DFT results

Crystal & Symmetry & Case & Theory & Calculated bandgap energy [eV] \\
\hline
CuCd2GaTe4 & Pmn21 & - & HSE06 hybrid DFT & 1.34 \\
CO2 & Cmce, no. 64 & - & HSE06 hybrid DFT & 8.44 \\
Al3Ir6Y2B & P-6m2, no. 187 & - & r2SCAN meta-GGA & 0.00 \\
Hg3BeS4 & P-43m, no. 215 & biaxial ε∥ = +2.4%, (001) plane & HSE06 hybrid DFT & 1.30 \\